First-principles data

Crystal  Space group  Case  Functional  Remark  Result  experiment
isolated Ru adatom on 2 ML of pseudomorphic Mo on Ta(110)  -  -  RPBE  not checked against measurements; the added element's arrangement is assumed  activation energy for adatom hopping along the easiest direction 0.601 eV  -
amorphous SiO2 with 4.1 OH/nm²  -  reaction O-H* + Ru(cymene)(chd) → O-Ru(chd)(cymene·H)* (Ru(cymene)(chd) = (1,3-cyclohexadiene)(p-cymene)ruthenium) at a full inhibitor layer of (dimethylamino)trimethylsilane (bound by SiMe3(NMe2) + H* → SiC3H9* + C2H7N; 2.8 per nm²), less one molecule per cell,, lateral cell area: 1.45 nm²  rev-vdW-DF2//r²SCAN+rVV10  not checked against measurements; one patch of a glass that a learned potential made; the slab has a lower form  E_TS − E(separated reactants) 1.60 eV; transition-state energy relative to the adsorbed state 2.39 eV; increase in TS energy caused by the inhibitor, relative to the uninhibited surface, each at its best site 1.34 eV; reaction energy with the products still adsorbed, referenced to the separated reactants 0.53 eV  -
interstitial O in amorphous InGaZnO4 of low density (5.24 g/cm³)  -  at a site where it rests at charge 0 as a peroxide ion, with O bonded to Ga at 1.94 Å, Ga at 1.97 Å, and O bonded to Zn at 1.97 Å, In at 2.34 Å, Fermi level at the conduction band minimum, against ½O2  HSE06  a learned potential made the glass; not checked against measurements, and a related check on crystals missed; one site in one model; includes a lasting rearrangement of the glass  E_f (q = -2) -0.83 eV  -
the reaction SiCl4* → SiCl3* + Cl* on Rh(211)  -  -  optB88-vdW//rev-vdW-DF2  the same calculation in rev-vdW-DF2 missed its lab check; the saddle is mainly another motion than the bond's breaking; further bonds break past the saddle  energy barrier for the surface reaction from the adsorbed initial state 0.13 eV; energy of the activated complex relative to the reactant in the gas phase -0.79 eV  -
V_O near the interface of SiO2 on Si0.75Ge0.25(001), Si0.75Ge0.25 lattice-matched in plane to Si  -  0.9 Å into the Si0.75Ge0.25 from interface 1, total charge 0, reaction: Si-Si + H2 → Si-H + H-Si  RPBE + transition-state theory with a kT/h prefactor  one path at one site in one model; not checked against measurements  log10 of the backward rate constant in s⁻¹, including ZPE correction, at 125 °C -8.3; log10 of the backward rate constant in s⁻¹, including ZPE correction, at 400 °C 0.6  -
single Ir atom adsorbed on Co(0001) at a biaxial strain of −3%  -  -  transition-state theory on RPBE  not checked against measurements  per-path rate constant for hopping in the lowest-barrier direction at 25 °C 1.5e+10 s⁻¹; per-path rate constant for hopping in the lowest-barrier direction at 100 °C 3.9e+10 s⁻¹  -
monoclinic HfO2  P21/c  strontium–hydrogen defect pair (Sr_Hf–H_i), net magnetization 0 μB (q = +1), 1 μB (q = 0)  r2SCAN  one charge is never the lowest (negative U)  generalized coordinate change ΔQ, charge states +1/0 5.43 amu^½ Å; max. atomic displacement, +1/0 0.54 Å  -
wurtzite GaN  P63mc  mercury substituting for gallium, net magnetization 1 μB (q = 0), 0 μB (q = -1)  HISS  this method missed its lab check  acceptor level (-/0) above E_v 1.00 eV; acceptor level (-/0) below E_c 3.05 eV  GaN (P63mc): defect level above the valence band 0.41 eV (for Hg, acceptor); GaN (wurtzite, P63mc): defect level above the valence band 0.41 eV (for Hg, acceptor, Ga site)